Simulation summary

## orthorhombic TiMo2TaSi4 (#25), (100)-plane biaxial strain: +2.4%, cell clamped out of plane
AM05 results
remark: doubtful
DOS within ~0.2 eV of E_F: 0.459 states/eV per atom

## monoclinic FeCo4Ga (#12)
MACE-MPA-0 (machine-learned potential) results
shear modulus (VRH average): 60.85 GPa
E_Hill: 164.7 GPa
Poisson's ratio (Voigt–Reuss–Hill average): 0.354
polycrystalline longitudinal sound velocity: 5.597 km s⁻¹
polycrystalline transverse sound velocity: 2.664 km s⁻¹
Θ_D (elastic): 393.4 K

## rhombohedral lead zirconate (#167)
TASK results
strong optical absorption onset E_onset at 10 μm⁻¹: 4.581 eV
optical reflectance for 589 nm light: 15.42 %
refractive index at a wavelength of 589 nm: 2.293
absorption index k at 589 nm: 0.000
refractive index at a wavelength of 193 nm: 2.900
absorption index k at 193 nm: 1.541
experiment: PbZrO3 (Pbam): refractive index 2.16 (at 589 nm, least principal value)

## Sr2HfNiO6 (P4/mmm), -2.25% biaxial strain in the (110) plane
r²SCAN results
remark: doubtful
energy relative to the unstrained structure: 13.79 meV per atom

## rhombohedral Nb4W2AgCu (#166)
HSE results
computed band gap: 0.00 eV

## cubic NbAu2Zn (#225)
WC results
computed band gap: 0.00 eV

## VPt2SSe5 (Cm)
optB88-vdW results
net magnetization: 0.12 Bohr magnetons per atom

## Ag7Zn3 (C2/m), -3% biaxial strain in the (001) plane, other dimensions held
r²SCAN+D4 results
DOS within ~0.2 eV of E_F: 0.224 states/eV per atom
energy relative to the unstrained structure: 24.21 meV per atom
direction-averaged in-plane stress σ_ip (positive for tension): -8.860 GPa

## Heusler TiCo2Al
rVV10 results
bulk modulus: 181 GPa

## tetragonal Mg2ScCd (#139)
PET-OMat-S (machine-learned potential) results
shear modulus (VRH average): 22.28 GPa
E_Hill: 57.75 GPa
elastic stiffness constant C11: 98.47 GPa
elastic stiffness constant C12: 3.51 GPa
elastic stiffness constant C13: 42.13 GPa
elastic stiffness constant C33: 53.36 GPa

## trigonal TiCo2As2 (#164)
GGA-PBEsol results
volume: 14.3 Å3/atom

## tetragonal Ta2MnRu3 (#123)
GGA-PBEsol results
volume: 14.8 Å3/atom